* Zn6SSe5 in P3m1: GGA-PBE calculated bandgap energy 1.24 eV
* Hf₅S₂Se₈ in P3̄m1, no. 164, P3̄m1 site ordering, fraction of unlike pairs = 10%: HSE06@PBE calculated minimum vertical band gap 2.100 eV
* Si₂VMo₂N₅ in R3m, no. 160, [0001] axis strained uniaxially by -0.75%: GGA-PBEsol mean lateral strain ε_lat 0.131 %
* In3NPAs in P3m1, +1.5% uniaxial strain along [0001]: GGA-PBEsol calculated bandgap energy 0.00 eV
* YSc2InN4 in I-4m2: LDA (remark: doubtful: it includes the strain energy of another functional's geometry) E_form -1.62 eV atom⁻¹
* Sn₂C₃Si₃ in R3m, no. 160: GGA-PBEsol E_form 1.13 eV atom⁻¹
* SnPb₄Si in P3m1, no. 156, at 4.5 GPa: optB88-vdW density of states within about 0.4 eV of the Fermi energy 0.227 states/eV per atom
* Al₃Ga₂N₃As₂ in Cm, no. 8: LDA E_form -0.71 eV atom⁻¹
* Fe₂N₃ in P3̄m1, no. 164: PET-OMat-S (machine-learned potential) C44 90.33 GPa, Poisson's ratio (Hill) 0.345, polycrystalline longitudinal sound velocity 8.180 km s⁻¹, polycrystalline shear wave velocity 3.978 km s⁻¹, Debye temperature (elastic) 665.2 K
* Ag₃Cu₃Bi₂ in Pmm2, no. 25, (001) plane strained biaxially by -3%: PET-MAD-S 1.6 (machine-learned potential) E_strained − E_unstrained 7.059 meV/atom, average in-plane stress (σ_xx + σ_yy)/2 (tensile > 0) -1.771 GPa
* HfWO₅ in Pmc2₁, no. 26, fixed TiWO₅ cell: r²SCAN (remark: doubtful) harmonic mean of the directional hole effective masses 4.205 m0
* Hf₂ZrNbS₈ in P3̄m1, no. 164, (0001) plane strained biaxially by -3%: GGA-PBE density of states within about 0.4 eV of the Fermi energy 0.197 states/eV per atom
* AlB₂N₃ in P6₃/mmc, no. 194: GLLB-SC average electron effective mass 0.99 m0
* Al₂TeSe in R3m, no. 160, +2.25% shear deformation between [112̄0] and [0001]: revTPSS calculated minimum vertical band gap 1.586 eV
* Ba₂TiSnO₆ in P4/mmm, no. 123, at 16 GPa: GGA-PBEsol (remark: doubtful) harmonic mean of the directional hole effective masses 1.043 m0
* Hf2ZrS2Se4 in Cm: SCAN (remark: doubtful: it includes the strain energy of another functional's geometry) E_form -1.59 eV atom⁻¹